DFT results

Crystal  Space group  System  Theory  Remark  Result
layered hexagonal (held flat) AlN with Zn on 8.33% of the cation sites and Ti on 8.33% of the cation sites  -  clamped to the wurtzite phase's (0001) plane at 0% biaxial strain, one quasi-random Al40Zn4Ti4N48 cell  r²SCAN+rVV10  -  cell volume per cation 19.01 Å3; lattice parameter ratio c/a 1.422; σin-plane, mean (+ tensile, − compressive) -30.4 GPa
gas-phase protolysis ScCp2Cl + N2H4 → Sc(NH2NH)Cp2 + HCl  -  -  collision-limit rate theory on PBE0-D3(BJ)//ωB97X-D3(BJ)  the same calculation in ωB97M-V missed its lab check on rates; no saddle was found, and the real rate may be far lower  upper bound on log10 k_HPL at 100 °C (k in cm³/molecule/s) -23.4; upper bound on log10 k_HPL at 200 °C (k in cm³/molecule/s) -20.7; upper bound on log10 k_HPL at 300 °C (k in cm³/molecule/s) -18.9; upper bound on log10 k_HPL at 400 °C (k in cm³/molecule/s) -17.6
monoclinic HfO2  P21/c  Sn on Hf's site next to Y on Hf's site, charge -1, atom: Sn with 7 O at 1.99 to 2.56 Å, part of the defect  r²SCAN ΔSCF  such values missed their lab check, which had only other elements  Sn 3d core-level binding energy shift relative to substitutional Sn on the Hf site in charge state 0 -0.26 eV; initial-state contribution to the Sn 3d core-level shift relative to substitutional Sn on the Hf site in charge state 0 -0.29 eV; final-state component of the Sn 3d CLS (vs. Sn_Hf with q = 0) 0.03 eV
amorphous In-Ga-Zn oxide (In:Ga:Zn = 1:2:1)  -  Ga atom (with a share of the trapped electrons; neighbours O at 1.89, 1.94 and 1.95 Å; nearest metal In at 2.81 Å; 1.81 Å from the defect) at an O vacancy with one H 3.9 Å away (charge -1; as H on metal; the missing O was bonded to 1 In, 2 Ga and 1 Zn; the metals nearest to the vacant site are Ga at 1.8 Å, In at 2.0 Å, In at 2.2 Å, Zn at 2.5 Å and In at 3.2 Å)  r2SCAN  a learned potential made the glass; the structure isn't a minimum in HSE06; metals trap two of the electrons, and in HSE06 such forms are almost never as stable as charge +1  excess s-electron population in the atomic sphere over that of the same atom in the absence of the defect 0.13
initially bare diamond(100), with symmetric dimers (2×1), after adsorbing 4.0 HCl per nm²  -  surface unit cell of 1.01 nm²  r²SCAN+rVV10  r2SCAN+rVV10's magnetism here may be an artefact  total number of ruptured back bonds in the cell 0
ZnO (space group P6_3mc) doped with 5.9×10²⁰ cm⁻³ of Pb replacing 1.39% of the Zn atoms  -  neutral dopants on a regular lattice, r2SCAN cell of the dopant-free crystal, SOC off  TASK on r²SCAN geometries  not checked against measurements  Ω_cell × rms electron–dopant matrix element Mkk′ for k and k′ 0.40 Å⁻¹ apart at 0.54 eV from the band edge 220 eV Å³
a-InGaZnO (In:Ga:Zn = 2:1:3)  -  Zn atom (bonded to 4 O at 1.94 to 2.04 Å), defect-free, melt-quenched sample 4  LAK on r²SCAN geometries  such values missed their lab check; a learned potential made the glass  ⁶⁷Zn NQCC (C_Q) -21.4 MHz
4H-SiC(0001) (top Si atoms each bonded to one H) after replacing 3.1 H/nm² with Cl  -  surface unit cell of 0.98 nm²  r²SCAN+rVV10  from a provisional projection; on the hexagonally stacked one of this polytype's two terraces  avg. ICOHP (Si–C back bonds, intact), before modification, surface Si binding 1 added Cl -7.02 eV; average Si-C back-bond ICOHP after surface modification (unbroken bonds, surface Si with 1 added Cl) -7.20 eV
SiH3SiH2 adsorbed on Si-terminated C54-TiSi2(111) precovered with 1.7 C6H6 per nm²  -  1.82 nm² cell  r²SCAN+rVV10//rev-vdW-DF2  the same calculation in rev-vdW-DF2 missed its lab check on clean surfaces; the clean surface's cell may differ in width  coverage-induced change in adsorption energy from the clean surface (positive if weaker) -0.06 eV
bare monoclinic ZrO2(-111) substrate  -  ordered monolayer of the phosphonic acid C11H23O3P (R-PO(OH)2 → RPO3H* + H*, R = undec-10-enyl, H* on a surface anion), 2.25 molecules/nm², 1 per cell  optB88-vdW on rev-vdW-DF2 geometries  this kind of calculation missed its lab check; such changes were mostly too negative; protons moved, so the layer isn't quite the equation's product  WF shift vs. uncoated substrate (flat-band vacuum-level step) -0.88 eV
clean (100) face of germanium with p(2×2)-ordered buckled dimers  -  band of the C-H stretch of CH3 bonded to N (the highest in wavenumber of 3 such; 3 modes per cell) at the reacting site after the step Hf(NMe2)4 → Hf(NMe2)3* + NMe2*, 1.3 nm² supercell  PBEsol  not checked against measurements; another conformer than in r2SCAN+rVV10; the product may have lower forms  IR intensity per cell from the dynamic dipole normal to the surface 47 km/mol
wurtzite ZnO with 8.33% Cd on the cation sublattice  -  (0001)-oriented film at -1% epitaxial strain, biaxial, one Zn44Cd4O48 special quasirandom structure, uniform switching through the hexagonal layered (h-BN-type) phase  r2SCAN  not checked against measurements  energy barrier to polarisation reversal, ΔEb 294.6 meV per formula unit; E_reversed − E_initial (dopants fixed in place) 0.0 meV per formula unit; Ps along c (ΔP/2) 87.1 μC cm⁻²
Ir_3 on Mo(110)-(2×1)-O (0.5 ML, threefold hollow sites)  -  lowest-energy configuration found, surface reaction allowed  PBEsol  the same calculation in r2SCAN+rVV10 missed its lab check; may include a change of the surface itself; it reacts with the surface, and a lower structure may well be missing  energy gain per atom on clustering of isolated adatoms (positive if clustering is favourable) 0.62 eV
product complex of the gas-phase ligand exchange Ni(tmeda)Cl2 + SiH2I2 → Ni(tmeda)ClI + SiH2ClI  -  triplet; tmeda: tetramethylethylenediamine  r²SCAN-D4//ωB97X-D3(BJ)  not checked against measurements  relative enthalpy at 298 K (vs. separated reactants) -47.2 kJ/mol
gas-phase silylation Co(tmeda)Cl2 + SiHCl3 → Co(SiCl3)(tmeda)Cl + HCl  -  tmeda: tetramethylethylenediamine  ωB97M-V//ωB97X-D3(BJ)  -  κ_Eck at 100 °C for the highest-lying TS 1; κ_Eck at 200 °C for the highest-lying TS 1; κ_Eck at 300 °C for the highest-lying TS 1; κ_Eck at 400 °C for the highest-lying TS 1
amorphous HfOF2  -  reaction Hf(acac)3* + F* + Sn(acac)2(g) → Hf(acac)4* + SnF(acac)(g) at a top Hf atom (originally bonded to 6 F), surface unit cell of 1.39 nm²  ωB97M-V//r²SCAN+rVV10  not checked against measurements; a state may be metastable; crowded by its periodic images; one site of one small amorphous model  energy of reaction for ligand uptake 0.48 eV
the reaction SiCl4* → SiCl3* + Cl* on Ni/Si-terminated NiSi(111) precovered with 1.9 (EtCp) per nm²  -  1.54 nm² cell  RPBE//rev-vdW-DF2  the reactant is unbound in this method, so this means little  Ea from the adsorbed reactant 1.04 eV
amorphous Ga2O3  -  O atom (bonded to 3 Ga at 1.87 to 1.93 Å), defect-free, quenched sample 7  r²SCAN with semicore states  such values missed their lab check; a learned potential made the glass  C_Q (e²qQ/h) of ¹⁷O 5.11 MHz
hexagonal La2O3  P-3m1  zinc at the lanthanum position, charge +2, spin 3/2, about C3v symmetry, nucleus: O with 5 La at 2.69 to 2.77 Å and 3 O at 2.95 to 3.08 Å, with the most spin, mean of 3 alike  r²SCAN on HSE06 geometries  a lower, rearranged state exists; the ground state is unsure  ¹⁷O nuclear quadrupole coupling e²Qq/h -14.1 MHz; spin-up minus spin-down electron count in the atom's Voronoi cell 0.788 electrons
amorphous In-Ga-Zn oxide (In:Ga:Zn = 3:2:1)  -  O atom (bonded to 2 In and 1 Ga; 2.96 Å from the defect) at an O vacancy (charge 0; the missing O was bonded to 1 In and 2 Ga; nearest metals Ga at 1.5 Å, Ga at 1.7 Å, In at 2.7 Å, Ga at 3.3 Å and Zn at 3.6 Å)  HSE06 on r²SCAN geometries  such values missed their lab check; a learned potential made the glass  C_Q (e²qQ/h) of ¹⁷O 5.69 MHz
orthorhombic Sb2Se3  -  cadmium at the antimony position, at the 4c position, 6 × Se at ⟨d⟩ = 2.95 Å  DD-RSH-CAM  this method missed its lab check  (−1/+1) transition level above the valence band 0.33 eV; (−1/+1) transition level below the conduction band 1.05 eV
Si  -  pair made of zinc at a substitutional site and carbon at a substitutional site, ground-state configuration in each charge state  HSE06  the spin is unsure  hydrostatic strain-induced shift in formation energy for charge state q = 0 at ΔV/V = -1.5% -194 meV; hydrostatic strain-induced shift in formation energy for charge state q = 0 at ΔV/V = +1.5% 182 meV; strain-induced change in formation energy of the defect in charge state 0, most favourable orientation, (001) biaxial strain of -2% -365 meV; strain-induced change in formation energy of the defect in charge state 0, most favourable orientation, (001) biaxial strain of +2% 272 meV; change in defect formation energy at -1% strain under uniaxial stress along [110] for charge state 0, most favorable orientation -119 meV; change in defect formation energy at +1% strain under uniaxial stress along [110] for charge state 0, most favorable orientation 30 meV
amorphous In-Zn-O with In:Zn = 1:3  -  O atom (of a hydroxyl; neighbours Zn at 1.97 Å (which has 5 O), Zn at 2.00 Å (4 O), Zn at 2.02 Å (4 O); H at 1.000 Å; 1.0 Å from the defect) at interstitial H (charge -1; as a hydroxyl; nearest metals Zn at 2.2 Å, Zn at 2.4 Å, Zn at 2.5 Å, Zn at 2.5 Å and Zn at 2.6 Å)  HSE06 ΔSCF on r²SCAN geometries  a learned potential made the glass; it may ionize in a larger cell; metals trap two of the electrons, and in HSE06 such forms are almost never as stable as charge +1; without the cell's charged background, about 0.2 eV higher per unit of positive charge  O 1s core-level binding energy shift relative to the O average in the defect-free film 1.03 eV
rutile SnO2  P42/mnm  vacancy of O, net spin 0 μB at charge +2 and 1 μB at charge +1  HSE06  from an extrapolated curve; such barriers missed their lab check, and real ones can be far lower  classical activation energy for electron capture at charge +2, from the CC diagram 0.03 eV; non-radiative electron-capture barrier by Marcus theory, starting from charge state +2 0.04 eV; Marcus barrier for hole capture in charge state +1 0.79 eV